{"formula": "Ru3CoNi2Al6", "sg": "No. 38", "case": "neutral Co-on-Al antisite defect (next to 6 Al, 4 Ni and 4 Ru), calculated in a cell of 24 atoms", "xc": "PBEsol", "DOS within ~0.4 eV of E_F [states/eV per atom]": 0.631, "spin polarisation of the electronic states near the Fermi level [%]": -13.73, "total magnetic moment per cell [μB]": 2.19, "largest local magnetic moment (spin contribution) [μB]": 1.430}
{"formula": "Zr3Ni", "sg": "Cmcm", "xc": "HSE06", "remark": "doubtful: it includes the strain energy of another functional's geometry", "heat of formation [eV/atom]": -0.21}
{"formula": "chalcopyrite CuGaS2", "sg": "No. 122", "case": "Ge at the S position, substituted fraction x = 1/16", "xc": "LDA", "total magnetic moment per cell [μB]": 0.000, "largest local magnetic moment (spin contribution) [μB]": 0.000}
{"formula": "NbWIr3Co3", "sg": "No. 38", "case": "Cu at the Ir position (site 1 of 2), substituted fraction x = 1/12", "xc": "HSEsol", "DOS within ~0.4 eV of E_F [states/eV per atom]": 0.351, "spin polarisation of the electronic states near the Fermi level [%]": 12.58, "total magnetic moment per cell [μB]": 14.4, "largest local magnetic moment (spin contribution) [μB]": 1.847}
{"formula": "Hf6GaSb2", "sg": "No. 189", "xc": "HSE06", "DOS within ~0.2 eV of E_F [states/eV per atom]": 0.256}
{"formula": "Hf2CoNiSi2", "sg": "No. 160", "case": "Ge at the Si position (next to 3 Co and 1 Ni), substituted fraction x = 1/8", "xc": "PBEsol", "ΔE_sub [eV]": 0.19}
{"formula": "Zr3NbGa2C2 (11-20)", "sg": "No. 156", "case": "6.5 Å slab", "xc": "r²SCAN", "surface energy per unit area [J m⁻²]": 2.07}
{"formula": "SrCoRuGe2 (100)", "sg": "No. 119", "case": "4.1 Å slab", "xc": "PBEsol", "remark": "doubtful: this method may have relaxed the cell to another structure than the given one", "largest local magnetic moment (spin contribution) [μB]": 1.083}